DFT results

Q: What does r²SCAN give for 2H-niobium diselenide [P63/mmc]?
A: The compression modulus is 33 GPa.
Experimentally, it has a bulk modulus of 41 GPa.

Task: estimate the r²SCAN result for Ag2AlBO4 [Pca21].
Answer: heat of formation -1.85 eV per atom